First-principles data

a P4mm PbTiO3(001) ferroelectric capacitor with RuO2-terminated SrRuO3(001) top and bottom electrodes in short circuit (17 cation planes, PbO termination, cubic perovskite SrRuO3 electrodes adopting the film's in-plane lattice, abrupt single-domain model, Ca occupying all terminal cation sites at the top interface, polarization vector pointing into the top interface, cation planes counted from the bottom interface) was studied in r²SCAN+rVV10 (remark: not checked against measurements), where its local cation–anion polar displacement normal to the interface at cation plane 7 equals 0.28 Å, its local cation–anion polar displacement normal to the interface at cation plane 8 equals 0.23 Å, its local cation–anion polar displacement normal to the interface at cation plane 9 equals 0.28 Å, its local cation–anion polar displacement normal to the interface at cation plane 10 equals 0.23 Å, its local cation–anion polar displacement normal to the interface at cation plane 11 equals 0.28 Å and its local cation–anion polar displacement normal to the interface at cation plane 12 equals 0.23 Å.

Within r²SCAN on HSE06 geometries, the complex formed by Mg substituting for Ti and Mg substituting for Ti in rutile titanium(IV) oxide (charge -1, spin 1/2, about C1 symmetry, nucleus: Mg with 6 O at 1.98 to 2.25 Å, part of the defect, 2.96 Å from the atom with the most spin) (remark: this charge is never the stable one; the isotropic part lacks core polarization) is found to have an A_iso(²⁵Mg) of -0.53 MHz and a ²⁵Mg axial hyperfine parameter b (A∥ = a + 2b) of -0.51 MHz.